First-principles data

aqueous-phase deprotonation [Zn(NH₃)₂(H₂O)₄]²⁺ → [Zn(NH₃)₂(OH)(H₂O)₂]⁺ + H⁺ + H₂O
functional: PBE0-D3(BJ)/SMD//B3LYP-D4 with 12 explicit outer waters
remark: the same calculation in ωB97M-V/SMD missed its lab check; the method's mean absolute error on like measurements is 2.2 log units
pKa at 25 °C: 7.7

loss of H⁺ from [MgCl(H₂O)₅]⁺ to give [MgCl(OH)(H₂O)₄] in water
functional: PBE0-D3(BJ)/SMD//B3LYP-D4 with no outer waters and a literature proton hydration energy
remark: the same calculation in ωB97M-V/SMD missed its lab check; the method's mean absolute error on like measurements is 4.1 log units
pKa at 25 °C: 15.1

reaction [FeCl₃(H₂O)₃] ⇌ [FeCl₃(OH)]⁻ + 2 H₂O + H⁺ in aqueous solution
functional: PBE0-D3(BJ)/SMD//B3LYP-D4 with no outer waters and a literature proton hydration energy
remark: the same calculation in ωB97M-V/SMD missed its lab check; the method's mean absolute error on like measurements is 4.1 log units
pKa at 25 °C: -1.5

loss of H⁺ from [La(OH)₂(H₂O)₆]⁺ to give [La(OH)₃(H₂O)₅] in water
functional: r2SCAN-D4/SMD//B3LYP-D4 with 12 explicit outer waters
remark: the same calculation in ωB97M-V/SMD missed its lab check; the method's mean absolute error on like measurements is 2.6 log units
pKa at 25 °C: 10.3

loss of H⁺ from the neutral complex [In(C₂H₆O₇P₂)(OH)(H₂O)₃] to give [In(C₂H₅O₇P₂)(OH)(H₂O)₃]⁻ in water, ligand, in any protonation state: 1-hydroxyethane-1,1-diphosphonate
functional: PBE0-D3(BJ)/SMD//B3LYP-D4 with 12 explicit outer waters
remark: the same calculation in ωB97M-V/SMD missed its lab check; the method's mean absolute error on like measurements is 2.2 log units
pKa at 25 °C: 1.8

the aqueous equilibrium C4H6O6 ⇌ C4H5O6⁻ + H⁺, ligand, in any protonation state: L-tartrate
functional: r2SCAN-D4/SMD//B3LYP-D4 with 12 explicit outer waters
remark: the method's mean absolute error on like measurements is 2.0 log units
pKa at 25 °C: 0.4

reaction [Ge(OH)₄] + H₂O ⇌ [Ge(OH)₅]⁻ + H⁺ in aqueous solution
functional: ωB97M-V/SMD//B3LYP-D4 with 12 explicit outer waters
remark: this method missed its lab check; the method's mean absolute error on like measurements is 1.6 log units
pKa at 25 °C: 8.2
standard Gibbs energy of reaction at 25 °C: 46.5 kJ/mol

H⁺ release by C₅H₆N⁺ in water to form its conjugate base C₅H₅N, ligand, in any protonation state: pyridine
functional: LC-ωPBE-D3(BJ)/SMD//B3LYP-D4 with no outer waters and a literature proton hydration energy
remark: the same calculation in ωB97M-V/SMD missed its lab check; the method's mean absolute error on like measurements is 3.8 log units
pKa at 25 °C: 6.4

the aqueous equilibrium C4H5O6⁻ ⇌ C4H4O6²⁻ + H⁺, ligand, in any protonation state: L-tartrate
functional: ωB97M-V/SMD//B3LYP-D4 with 12 explicit outer waters plus a DLPNO-CCSD(T) correction found without them
remark: the method's mean absolute error on like measurements is 1.0 log units
pKa at 25 °C: 5.3

proton dissociation step [Cd(C₃H₄N₂)(H₂O)₅]^2+ <=> [Cd(C₃H₄N₂)(OH)(H₂O)₄]^+ + H^+ in water, ligand, in any protonation state: imidazole
functional: ωB97M-V/C-PCM//B3LYP-D4 with no outer waters and a literature proton hydration energy
remark: the same calculation in ωB97M-V/SMD missed its lab check
pKa at 25 °C: 9.2

C₂HF₃O₂(aq) ⇌ H⁺(aq) + C₂F₃O₂⁻(aq), ligand, in any protonation state: trifluoroacetate
functional: r2SCAN-D4/SMD//B3LYP-D4 with no outer waters and a literature proton hydration energy
remark: the same calculation in ωB97M-V/SMD missed its lab check; the method's mean absolute error on like measurements is 3.4 log units
pKa at 25 °C: -1.5

aqueous-phase deprotonation [Mn(NH₃)₃(H₂O)₃]²⁺ → [Mn(NH₃)₃(OH)(H₂O)]⁺ + H⁺ + H₂O
functional: LC-ωPBE-D3(BJ)/SMD//B3LYP-D4 with no outer waters and a literature proton hydration energy
remark: the same calculation in ωB97M-V/SMD missed its lab check; the method's mean absolute error on like measurements is 4.1 log units
pKa at 25 °C: 12.2

the aqueous equilibrium C3H6O3 ⇌ C3H5O3⁻ + H⁺, ligand, in any protonation state: L-lactate
functional: ωB97M-V/C-PCM//B3LYP-D4 with no outer waters and a literature proton hydration energy
remark: the same calculation in ωB97M-V/SMD missed its lab check
pKa at 25 °C: 5.6

loss of H⁺ from [Co(C₅H₇O₂)(H₂O)₄]⁺ to give [Co(C₅H₇O₂)(OH)(H₂O)₃] in water, ligand, in any protonation state: acetylacetonate
functional: PBE0-D3(BJ)/SMD//B3LYP-D4 with 12 explicit outer waters
remark: the same calculation in ωB97M-V/SMD missed its lab check; the method's mean absolute error on like measurements is 2.2 log units
pKa at 25 °C: 6.7

loss of H⁺ from the neutral complex [MoO₂(C₂H₄NO₂)(OH)(H₂O)] to give [MoO₃(C₂H₄NO₂)(H₂O)]⁻ in water, ligand, in any protonation state: glycinate
functional: PBE0-D3(BJ)/SMD//B3LYP-D4 with no outer waters and a literature proton hydration energy
remark: the same calculation in ωB97M-V/SMD missed its lab check; the method's mean absolute error on like measurements is 4.1 log units
pKa at 25 °C: 4.6

the aqueous equilibrium CH3N4⁺ ⇌ CH2N4 + H⁺, ligand, in any protonation state: tetrazolate
functional: ωB97M-V/C-PCM//B3LYP-D4 with no outer waters and a literature proton hydration energy
remark: the same calculation in ωB97M-V/SMD missed its lab check
pKa at 25 °C: -8.8